Simulation summary

At the r2SCAN meta-GGA level, Zr₂Cu₂Sn (#127) shows a mean atomic volume of 18.1 Å³/atom. According to r2SCAN meta-GGA, Pd4Cu (I4/mmm) has a mean atomic volume of 14.3 Å³/atom.